First-principles data

Y6Si2PSe3 in C2/m, No. 12 by r2SCAN => mean Bader charge (Y) 1.77 e, mean Bader charge (Si) -2.11 e, mean Bader charge (P) -1.97 e, mean Bader charge (Se) -1.48 e
NaCuIn2Te4 in I-4 by r2SCAN+rVV10 => nearest neighbours (Cu–Te) 2.60 Å, nearest neighbours (In–Te) 2.81 Å, nearest neighbours (Na–Te) 2.95 Å
PuInCl4 in C2/c, No. 15 by r2SCAN+U => site moments (Pu) 4.70 μB
PtBi2SrO6 in R3, No. 146 by r2SCAN => electron mass (in the ab plane) 0.90 m_e, electron mass (along c) 1.1 m_e
Fe4ScSi2 in Pnnm, No. 58 by r2SCAN => states at the Fermi level per eV per atom of its element (Sc 3d) 0.38, states at the Fermi level per eV per atom of its element (Fe 3d) 0.57, states at the Fermi level per eV per atom of its element (Si 3p) 0.17
MnGeOS in P4/nmm, No. 129 by r2SCAN => field gradient Vzz (Mn) 9.83 ×10²¹ V/m², field gradient's asymmetry (Mn) 0.00, quadrupole coupling size (Mn) 78.4 MHz, highest NQR line (Mn) 23.5 MHz, field gradient Vzz (Ge) -9.73 ×10²¹ V/m², field gradient's asymmetry (Ge) 0.00
Tl2PoCl6 in P2_1/c, No. 14 by r2SCAN+rVV10 => electrons per atom (filled shells, Tl 6s) 2.0, band centre from the valence band top (filled shells, Tl 6s) -2.75 eV, electrons per atom (filled shells, Tl 6p) 0.7, electrons per atom (filled shells, Po 6p) 2.4, electrons per atom (filled shells, Cl 3p) 5.4, band centre from the valence band top (filled shells, Cl 3p) -1.62 eV
PbAgCe in P6_3mc, No. 186 by HSE06 => calculated band gap 0.00 eV